DFT results

α-molybdenum ditelluride by a photodiode's simulation (drift-diffusion, with HSE06's gap and carriers and r2SCAN+rVV10's spectrum) -> bandwidth (BW) as a photodiode 23.39 GHz, bandwidth × quantum efficiency 23.35 GHz, J_sat 2112.4 A/cm², quantum efficiency η at λ = 850 nm 100 %
La4Ga2Sn5 in No. 10 by PBEsol with the coupling to phonons -> linear specific heat coefficient 10.30 mJ/(mol K²)